Calculated properties

Within rev-vdW-DF2 with spin-orbit coupling, monolayer boron phosphide on a polar monolayer of α-In2Se3-type Ga2Se3 (2×2 on √3×√3 cells, rotated by 30°, the polar layer strained to fit, the polar layer's dipole towards boron phosphide, which lies on its fourfold side) (remark: not checked against measurements) is found to have a valence band maximum relative to the vacuum above (at 0.35 of the way from Γ to K in the supercell's folded zone) of -4.702 eV, a share of the VBM partial charge density in layer 1 from the bottom of 100 %, a share of the VBM partial charge density in layer 2 from the bottom of 0.00 %, a conduction band minimum relative to the vacuum above (at K in the supercell's folded zone) of -4.418 eV, a layer-projected weight of the conduction band minimum (CBM) on layer 1 from the bottom of 5 % and a layer-projected weight of the conduction band minimum (CBM) on layer 2 from the bottom of 95 %.